- reaction HCl + Ga(OH)₂(SbH₂)(H₂O) → GaCl(OH)₂(H₂O) + SbH₃ in aqueous solution, 1 molar in pure water, molecules treated as undissociated, explicit solvent omitted: DLPNO-CCSD(T)/CBS//B3LYP-D4 plus ωB97M-V/SMD solvation (remark: checked against only a few measurements) ΔG at 25 °C -60.7 kJ/mol
- aqueous-phase reaction of Ga(OH)₂(OGa(OH)₂(H₂O))(H₂O) with NH₃ to give Ga(OH)₂(NH₂)(H₂O) and Ga(OH)₃(H₂O), 1 molar in pure water, molecules treated as undissociated, explicit solvent omitted: r²SCAN-D4/SMD//B3LYP-D4 (remark: checked against only a few measurements) ΔG at 25 °C 2.8 kJ/mol
- the aqueous reaction H2O2 + SiH2(OH)(SiH2F) → H2O + SiH2(OH)(OSiH2F), undissociated molecules at 1 mol/L in pure water, no explicit solvent: PBE0-D3(BJ)/SMD//B3LYP-D4 (remark: checked against only a few measurements) ΔG at 25 °C -544.5 kJ/mol
- reaction SiF₂(OSiH₃)₂ + H₂SO₄ → SiF₂(OSiH₃)(OS(O)₂(OH)) + SiH₃(OH) in aqueous solution, 1 molar in pure water, molecules treated as undissociated, explicit solvent omitted: ωB97M-V/SMD//B3LYP-D4 (remark: checked against only a few measurements) ΔG at 25 °C 41.7 kJ/mol, Δ_rE (electronic) 35.7 kJ/mol